Simulation summary

non-crystalline In–Ga–Zn oxide with [In]:[Ga]:[Zn] = 2:1:1, Ga atom (bonded to 5 O; to 4 O without the defect; 3.90 Å from the defect) at an O vacancy (charge 0; the missing O was bonded to 2 In and 1 Ga; nearest metals Ga at 1.6 Å, In at 1.7 Å, In at 2.2 Å, Zn at 3.8 Å and In at 3.9 Å) by HSE06 on r²SCAN geometries (remark: such values missed their lab check; a learned potential made the glass) -> ⁷¹Ga quadrupolar coupling constant C_Q 26.8 MHz
Mo(NMe2)4 adsorbed on α-cristobalite SiO2(101) with 4.9 single silanols per nm², coverage 0.61 per nm², intact by r²SCAN+rVV10 -> net charge of the adsorbed species by Bader partitioning 0.11 e, ΔE_vac on adsorption -0.58 eV
the gas-phase dissociative ionization e⁻ + GaMe2I → GaMe2⁺ + I + 2 e⁻ by B2GP-PLYP-D3(BJ)//ωB97X-D3(BJ) (remark: not checked against measurements) -> 0 K thermochemical limit for the reaction 9.35 eV
the reaction Ti(NH2)(HI)I2* → Ti(NH2)I2* + HI* on N/Ti-terminated TiN(100) by harmonic transition-state theory on RPBE//rev-vdW-DF2 (remark: the path may not begin at the reactant's pose) -> base-10 logarithm of the per-site reverse rate constant in s⁻¹ at 300 °C and unit coverages 9.8